First-principles data

4H-silicon carbide, carbon interstitial next to a magnesium atom occupying a silicon lattice site, quasi-cubic (k) Si site, total magnetic moment 1 μB for q = +1 and 0 μB for q = 0, metastable configuration for q = +1 by HSE06 (remark: such values missed their lab check) -> emission bandwidth at 0 K for electron capture by a center of charge +1 0.40 eV
ferroelectric orthorhombic hafnium oxide, carbon atom occupying an oxygen lattice site, at the O site with 4 Hf neighbors (average distance 2.18 Å), spin moment 0 μB in the +6 charge state and 1 μB in the +5 charge state, with the +5 charge state in a metastable structure by HSE06 (remark: it has rearranged away from the named sites; one charge is never the lowest (negative U); an unsure charge correction; a lower structure may be missing; such values missed their lab check) -> PL FWHM (0 K, hole capture, initial charge +5) 0.54 eV
HZO (#7), oxygen vacancy next to a silicon atom occupying a hafnium lattice site, O site, 2 Hf + 1 Zr neighbours at a mean 2.11 Å, net moment 1 μB at charge -1 and 0 μB at charge -2 by HISS (remark: it has rearranged away from the named sites; the host also self-traps holes; such values missed their lab check) -> PL FWHM (0 K, hole capture, initial charge -2) 0.49 eV
sapphire (alumina), vanadium atom occupying an aluminum lattice site, total magnetic moment 0 μB for q = +2 and 1 μB for q = +1 by HSE06 (remark: such values missed their lab check) -> emission bandwidth at 0 K for electron capture by a center of charge +2 0.77 eV
silicon-I, substitutional selenium dopant next to a substitutional platinum dopant, total magnetic moment 0 μB for q = +2 and 1 μB for q = +1 by HSE06 (remark: such values missed their lab check) -> emission bandwidth at 0 K for electron capture by a center of charge +2 0.12 eV, PL FWHM (0 K, hole capture, initial charge +1) 0.12 eV
cubic zinc sulfide, hydrogen at an interstitial site, total magnetic moment 1 μB for q = 0 and 0 μB for q = -1 by DD-r2SCAN (remark: one charge is never the lowest (negative U); such values missed their lab check) -> emission bandwidth at 0 K for electron capture by a center of charge 0 0.27 eV, PL FWHM (0 K, hole capture, initial charge -1) 0.26 eV
monoclinic ZrO2 (P21/c), interstitial N, net spin 0 μB at charge -1 and 1 μB at charge -2 by HISS (remark: a lower electronic state was found; one charge is never the lowest (negative U); one vibration describes it poorly; the host also self-traps holes; such values missed their lab check) -> PL FWHM (0 K, hole capture, initial charge -2) 0.50 eV
cubic BAs (F-43m), As on B's site, net spin 0 μB at charge +2 and 1 μB at charge +1 by r2SCAN (remark: such values missed their lab check) -> emission bandwidth at 0 K for electron capture by a center of charge +2 0.11 eV, PL FWHM (0 K, hole capture, initial charge +1) 0.11 eV